tetragonal HgTl2SiTe4 in No. 121 by PET-OMat-S (machine-learned potential) => VRH shear modulus G 7.14 GPa, polycrystalline Young's modulus (Hill) 19.17 GPa, elastic stiffness coefficient c11 28.94 GPa, elastic stiffness coefficient c12 15.91 GPa, elastic stiffness coefficient c13 12.13 GPa, elastic stiffness coefficient c33 46.19 GPa
cubic SnCoRuMn in No. 216 by MACE-MPA-0 (machine-learned potential) => VRH shear modulus G 72.50 GPa, polycrystalline Young's modulus (Hill) 191.6 GPa, elastic stiffness coefficient c11 234.2 GPa, elastic stiffness coefficient c12 151.3 GPa, elastic stiffness coefficient c44 105.4 GPa, Poisson's ratio (Hill) 0.322
trigonal Ta2Hf2CN3 in No. 164 by PET-OMat-S (machine-learned potential) => VRH shear modulus G 142.6 GPa, polycrystalline Young's modulus (Hill) 365.9 GPa, elastic stiffness coefficient c11 508.7 GPa, elastic stiffness coefficient c12 168.7 GPa, elastic stiffness coefficient c13 168.0 GPa, elastic stiffness coefficient c33 501.3 GPa
orthorhombic GaInAl3Pt in No. 24 by MACE-MPA-0 (machine-learned potential) => VRH shear modulus G 30.25 GPa, polycrystalline Young's modulus (Hill) 80.28 GPa, ω_max(Γ) of the simulation cell 295.4 cm-1, formation energy referenced to the P4/mmm phases of PtAl4Ga and PtIn4Ga 47.77 meV per atom, Poisson's ratio (Hill) 0.327, longitudinal sound velocity vl (polycrystalline) 4.228 km/s
orthorhombic Pb4SrSe5 in No. 71 by PET-OMAD-S (machine-learned potential) => VRH shear modulus G 22.73 GPa, polycrystalline Young's modulus (Hill) 58.74 GPa, Poisson's ratio (Hill) 0.292, longitudinal sound velocity vl (polycrystalline) 3.200 km/s, transverse sound velocity vt of the polycrystalline aggregate 1.734 km/s, Debye temperature derived from elastic moduli 187.9 K
MgZn5O6 in C2/m by DFT-PBEsol => VRH shear modulus G 74.24 GPa, polycrystalline Young's modulus (Hill) 196.0 GPa, Poisson's ratio (Hill) 0.320, longitudinal sound velocity vl (polycrystalline) 6.614 km/s, transverse sound velocity vt of the polycrystalline aggregate 3.402 km/s
Ag2AlF5 in Immm by DFT-PBEsol => VRH shear modulus G 20.87 GPa, polycrystalline Young's modulus (Hill) 57.20 GPa, Poisson's ratio (Hill) 0.370, longitudinal sound velocity vl (polycrystalline) 4.304 km/s, transverse sound velocity vt of the polycrystalline aggregate 1.954 km/s
chalcopyrite ZnGeP2 in No. 122 by optB88-vdW => VRH shear modulus G 42.41 GPa, polycrystalline Young's modulus (Hill) 106.3 GPa, elastic stiffness coefficient c11 116.3 GPa, elastic stiffness coefficient c12 49.29 GPa, elastic stiffness coefficient c13 50.16 GPa, elastic stiffness coefficient c33 114.9 GPa